First-principles data

crystal & symmetry & system & functional & result \\
\hline
Al8AsP3Sb4 & R-3m & - & PET-MAD-S 1.6 (machine-learned potential) & bulk modulus B_0 78 GPa \\
Fe2BaF8 & C2, monoclinic & substitutional Cl on the F site (ClF) (site 2 of 4), 1 in 24 & r²SCAN & total spin magnetic moment of the cell 0.000 μ_B; largest single-site spin moment (m_max) 4.123 μ_B \\